Computed values

* Hf3Ti2Al3 (space group P63/mcm): DFT-r2SCAN density of states at the Fermi level 0.86 per eV per atom